First-principles data

compound & case & method & remark & energy of the transition state less that on the clean surface, both relative to the gas [eV] \\
\hline
CH3CH2I* → CH3CHI* + H* on acac-precovered Ir(111) (3.1 acac/nm²) & 1.61 nm² cell, acac: acetylacetonate & rev-vdW-DF2 & this method missed its lab check on clean surfaces' barriers; the layer has a lower arrangement that the search missed; the layer rearranges into a higher form than its reference, and a lower one may exist; the search may have missed a lower arrangement of the layer; it binds differently on the clean surface; the clean surface's cell may differ in width & 2.02 \\
reaction Ru(C2H5)Cp(CO)2* → Ru(C2H4)Cp(CO)2* + H* on Ru(10-15) precovered with 1.8 (Cp) per nm² & 1.69 nm² of surface per periodic cell & optB88-vdW//rev-vdW-DF2 & the same calculation in rev-vdW-DF2 missed its lab check on clean surfaces' barriers; the barrier may be far too high, as the path may not begin at the reactant's lowest pose; it binds differently on the clean surface & 0.18 \\
reaction Ni(CH2CHCH2)(Cp)* → Ni(Cp)* + CH2CHCH2* on Al/Ni-terminated NiAl(110) precovered with 5.3 CH3 per nm² & 0.94 nm² of surface per periodic cell & r²SCAN+rVV10//rev-vdW-DF2 & the same calculation in rev-vdW-DF2 missed its lab check on clean surfaces' barriers; DFT didn't follow the whole path; the clean surface's value is doubtful; it binds differently on the clean surface & -0.08 \\
the reaction RhCl(CO)* → RhCl* + CO* on Si-terminated MnP-type RhSi(011) (axes b < a < c) precovered with 15.2 Si per nm² & 1.58 nm² cell & rev-vdW-DF2 & this method missed its lab check on clean surfaces' barriers; the barrier may be too high, as the path starts above the reactants' lowest state; the clean surface was searched harder than the layer; the clean surface's value is doubtful & -0.24 \\
reaction Rh(EtCp)(cod)* → Rh(cyclo[CCH2CH2CHCHCH2CH2CH])(EtCp)* + H* on Rh(211) precovered with 1.1 (EtCp) per nm² & 1.78 nm² cell, cod: 1,5-cyclooctadiene & r²SCAN+rVV10//rev-vdW-DF2 & the same calculation in rev-vdW-DF2 missed its lab check on clean surfaces' barriers; DFT didn't follow the whole path; the slab's lower magnetic state isn't used; it binds differently on the clean surface & 0.51 \\
Si2Cl6(ads) → 2 SiCl3(ads) on Mo3Si(110) (Si-terminated) with a preadsorbed Mo coverage of 17.7 nm⁻² & 1.35 nm² of surface per periodic cell & rev-vdW-DF2 & this method missed its lab check on clean surfaces' barriers; only an estimate, as no saddle converged; a reactant or product has no intact minimum; the clean surface's value is doubtful; it binds differently on the clean surface & -0.85 \\
the reaction Mo(CH2CHCHCH2)3* → Mo(CH2CHCHCH2)2(CH2CHCHCH)* + H* on Mo(110) precovered with 1.7 CH2CHCHCH2 per nm² & 1.75 nm² cell & optB88-vdW//rev-vdW-DF2 & the same calculation in rev-vdW-DF2 missed its lab check on clean surfaces' barriers; the clean surface was searched harder than the layer & 2.49 \\
SiH3CH3* → CH3* + SiH3* on PF3-precovered (2.6 nm⁻²) Ni/Si-terminated NiSi(111) & 1.16 nm² of surface per periodic cell & r²SCAN+rVV10//rev-vdW-DF2 & the same calculation in rev-vdW-DF2 missed its lab check on clean surfaces' barriers; the clean surface was searched harder than the layer & 0.19 \\
the reaction C2H2* → CHC* + H* on Ru/Si-terminated CsCl-type RuSi(110) precovered with 9.3 SiCl per nm² & 0.97 nm² cell & r²SCAN+rVV10//rev-vdW-DF2 & the same calculation in rev-vdW-DF2 missed its lab check on clean surfaces' barriers; the layer has a lower arrangement that the search missed; the surface itself rearranges; the layer rearranges into a lower form than its reference & 1.04 \\
SiHCl3* → SiHCl2* + Cl* on CoSi(100) (Co/Si-terminated) with 0.6 nm⁻² of preadsorbed 1,4-diisopropyl-1,4-diazabutadiene & 1.56 nm² cell, iPr-dad: 1,4-diisopropyl-1,4-diazabutadiene & rev-vdW-DF2 & this method missed its lab check on clean surfaces' barriers; the clean surface's value is doubtful; the clean surface's cell may differ in width & -0.27 \\
the reaction Cu(hfac)(cod)* → Cu(CF3C(O)CC(CF3)O)(cod)* + H* on Al-terminated θ-CuAl2(001) precovered with 3.8 C2H5 per nm² & 1.83 nm² cell, cod: 1,5-cyclooctadiene, hfac: hexafluoroacetylacetonate & RPBE//rev-vdW-DF2 & the surface itself rearranges; the layer rearranges into a higher form than its reference, and a lower one may exist; it binds differently on the clean surface & 2.65 \\
reaction Ti(CH3)2Cp2* → Ti(CH3)2(Cp)* + (Cp)* on Si-terminated C54-TiSi2(111) precovered with 8.8 Si per nm² & 1.82 nm² of surface per periodic cell & optB88-vdW//rev-vdW-DF2 & the same calculation in rev-vdW-DF2 missed its lab check on clean surfaces' barriers; the search may have missed a lower arrangement of the layer; it binds differently on the clean surface & 0.18 \\
SiH2Cl2* → SiHCl2* + H* on Si-terminated TaSi2(10-12) with 11.8 Si/nm² preadsorbed & 1.53 nm² of surface per periodic cell & r²SCAN+rVV10//rev-vdW-DF2 & the same calculation in rev-vdW-DF2 missed its lab check on clean surfaces' barriers; it binds differently on the clean surface & 1.15 \\
Si3H8* + I* ⟶ SiH3SiH2SiH2* + HI* over the Si-terminated tetragonal-phase MoSi2(112) slab precovered with 5.6 I atoms per nm² & 1.24 nm² of surface per periodic cell & rev-vdW-DF2 & this method missed its lab check on clean surfaces' barriers; the barrier may be far too high, as the path may not begin at the reactant's lowest pose; the surface itself rearranges; the layer rearranges into a higher form than its reference, and a lower one may exist; the search may have missed a lower arrangement of the layer & 1.36 \\
reaction SiCl* → Cl* + Si* on Ni-terminated δ-Ni2Si(100) (axes b < a < c) precovered with 15.3 Si per nm² & 1.05 nm² of surface per periodic cell & rev-vdW-DF2 & this method missed its lab check on clean surfaces' barriers; the barrier may be too high, as the path starts above the reactants' lowest state; the clean surface's value is doubtful & 1.15 \\
AlH(CH3)2(ads) → Al(CH3)2(ads) + H(ads) on Al-terminated RuAl(100), acac-precovered at 2.5 nm⁻² & 1.61 nm² cell, acac: acetylacetonate & RPBE//rev-vdW-DF2 & the barrier may be too high, as the path starts above the reactants' lowest state; the layer rearranges into a higher form than its reference, and a lower one may exist; the clean surface's cell may differ in width & 1.35 \\